## fresnoite-type V3Rb2O8, ion: Cu, by: interstitial, directions: 1
a search for hops corrected in HSE06 (with a learned potential, which alone relaxed some or all structures) results
HSE06 diffusion barrier for interstitial copper along the most favourable path: 1.21 eV